| compound | space group | case | functional | remark | mean electron effective mass [electron masses] | lab value |
|---|---|---|---|---|---|---|
| Pt1 S4 Sn1 | P2/m, monoclinic | - | SCAN | - | 0.54 | - |
| PbSr4O5 | C2/m | - | DFT-r2SCAN | doubtful | 1.59 | - |
| Ti2PtNiGe2 | R3m | - | DFT-HSE06 | - | 1.56 | - |
| ordered GaSe$_{0.625}$S$_{0.375}$ | P3m1, trigonal | - | r2SCAN+D3(BJ) | - | 0.23 | - |
| Cd1 O3 Sn2 | Pmn2$_{1}$, orthorhombic | - | DFT (LDA) | - | 0.33 | - |
| SiO2 | P6322 | -2.4% uniaxial strain along [11-20], other dimensions held | TASK | - | 0.58 | SiO2 (amorphous): electron mass = 0.5 m_e (film, tunnelling effective mass, thermally grown thin oxide, Fowler-Nordheim tunnelling) |
| cadmium silicon phosphide (CdSiP$_{2}$) | I$\bar{4}$2d, tetragonal | -2.4% axial strain along [110] at fixed cross-section | WC | - | 0.32 | - |
| C$_{14}$H$_{6}$Mn$_{2}$O$_{6}$ | P$\bar{1}$, triclinic | at a pressure of 3 GPa | HSE06+D3 | - | 5.18 | - |
| Ag4 Te4 Ti1 | I$\bar{4}$2m, tetragonal | - | DFT-r2SCAN | - | 0.98 | - |
| Mg1 Se5 Sr4 | I4/mmm, tetragonal | - | OFR2 | - | 0.43 | - |
| Bi6 O8 Se1 | R$\bar{3}$, rhombohedral | with the lattice vectors of Bi$_{6}$O$_{8}$S | HLE16 | - | 0.53 | - |
| Li2 Mg1 Si1 Te4 | I$\bar{4}$2m, tetragonal | - | DFT-PBEsol | - | 0.34 | - |